{"compound": "reaction Ru(EtCp)2* → Ru(cyclo[C(CHCH3)CHCHCHCH])(EtCp)* + H* on Ru(0001)", "method": "RPBE//rev-vdW-DF2", "Ea,app (from the gas-phase reactant) [eV]": 1.27}
{"compound": "reaction Ir(MeCp)(chd)* → Ir(chd)* + (MeCp)* on Ir(111) precovered with 5.0 O per nm²", "system": "1.61 nm² cell, chd: 1,3-cyclohexadiene", "method": "r2SCAN+rVV10//rev-vdW-DF2", "remark": "the same calculation in rev-vdW-DF2 missed its lab check on clean surfaces' barriers; the barrier may be too high, as the path starts above the reactants' lowest state; any barrier to entering the layer is left out; DFT didn't follow the whole path", "Ea,app (from the gas-phase reactant) [eV]": -0.93}
{"compound": "RhCl(PF3)2(ads) → Rh(PF3)2(ads) + Cl(ads) on the Rh(211) surface", "method": "RPBE//rev-vdW-DF2", "remark": "it probably has a faster way to split", "Ea,app (from the gas-phase reactant) [eV]": -2.19}
{"compound": "AlHI2* dissociation to AlI2* + H* on the CoAl(110) surface exposing both Al and Co", "method": "optB88-vdW//rev-vdW-DF2", "remark": "the same calculation in rev-vdW-DF2 missed its lab check; only an estimate, as no saddle converged", "Ea,app (from the gas-phase reactant) [eV]": -3.00}
{"compound": "H atom transfer from adsorbed CH3CH2CH2CH3 to the Al-terminated θ-CuAl2(001) surface, leaving CH3CH2CH2CH2*", "method": "RPBE//rev-vdW-DF2", "Ea,app (from the gas-phase reactant) [eV]": 1.80}
{"compound": "reaction AlH3(N(CH3)3)* → AlH3* + N(CH3)3* on Al/Ni-terminated NiAl(110) precovered with 6.4 Cl per nm²", "system": "0.94 nm² surface supercell", "method": "optB88-vdW//rev-vdW-DF2", "remark": "the same calculation in rev-vdW-DF2 missed its lab check on clean surfaces' barriers; the search may have missed a lower arrangement of the layer; only an estimate, as no saddle converged", "Ea,app (from the gas-phase reactant) [eV]": -1.05}
{"compound": "reaction Ti(C6H6)2* → Ti(cyclo[CCHCHCHCHCH])(C6H6)* + H* on Al-terminated γ-TiAl(110)", "method": "RPBE//rev-vdW-DF2", "remark": "may include the slab's own magnetism; the barrier may be too low, as DFT didn't follow the whole path", "Ea,app (from the gas-phase reactant) [eV]": 1.00}
{"compound": "dissociation of adsorbed HCOOH into adsorbed CHOH and O on Br-precovered Mo(110) (5.3 Br atoms per nm²)", "system": "1.12 nm² surface supercell", "method": "RPBE//rev-vdW-DF2", "remark": "the barrier may be too high, as the path starts above the reactants' lowest state; any barrier to entering the layer is left out", "Ea,app (from the gas-phase reactant) [eV]": 0.45}
{"compound": "formation of 2 SiH3* from Si2H6* on the Ru/Si termination of CsCl-type RuSi(110)", "method": "r2SCAN+rVV10//rev-vdW-DF2", "remark": "the same calculation in rev-vdW-DF2 missed its lab check; it probably has a faster way to split", "Ea,app (from the gas-phase reactant) [eV]": -2.06}
{"compound": "the reaction SiH4* → SiH3* + H* on Si-terminated tetragonal MoSi2(112) precovered with 7.3 O per nm²", "system": "1.24 nm² cell", "method": "r2SCAN+rVV10//rev-vdW-DF2", "remark": "the same calculation in rev-vdW-DF2 missed its lab check on clean surfaces' barriers; the layer has a lower arrangement that the search missed; the surface itself rearranges; counts from the reactant's rearranged layer; may include a further rebuilding of the surface", "Ea,app (from the gas-phase reactant) [eV]": 0.49}
{"compound": "the reaction CH3CH2CH3* → CH3CHCH3* + H* on Si-terminated C49-TiSi2(021) (axes a < c < b)", "method": "RPBE//rev-vdW-DF2", "Ea,app (from the gas-phase reactant) [eV]": 1.90}
{"compound": "N2O(ads) → NO(ads) + N(ads) on the Ni(111) surface", "method": "RPBE//rev-vdW-DF2", "Ea,app (from the gas-phase reactant) [eV]": 0.70}
{"compound": "dissociation of SiI3N(C(CH3)(NCH(CH3)2))(CH(CH3)2)* into SiI2N(C(CH3)(NCH(CH3)2))(CH(CH3)2)* and I* on the Si-terminated NiSi2(111) surface", "method": "rev-vdW-DF2", "remark": "this method missed its lab check; the barrier may be too low, as DFT didn't follow the whole path", "Ea,app (from the gas-phase reactant) [eV]": -0.06}
{"compound": "H transfer from adsorbed cyclo[CH2CH2CH2CH2CH2] to the Si-terminated PtSi(011) surface (indexed with b < a < c) to form adsorbed cyclo[CH2CH2CH2CH2CH]", "method": "RPBE//rev-vdW-DF2", "Ea,app (from the gas-phase reactant) [eV]": 1.57}
{"compound": "reaction Rh(acac)3* → Rh(acac)2* + acac* on Si-terminated MnP-type RhSi(011) (axes b < a < c)", "system": "acac: acetylacetonate", "method": "RPBE//rev-vdW-DF2", "remark": "the path may rise further; only an estimate, as no saddle converged", "Ea,app (from the gas-phase reactant) [eV]": 1.21}
{"compound": "the reaction Ta(CH3)3Cl2* → Ta(CH3)2Cl2* + CH3* on Si-terminated TaSi2(10-12)", "method": "RPBE//rev-vdW-DF2", "Ea,app (from the gas-phase reactant) [eV]": 1.19}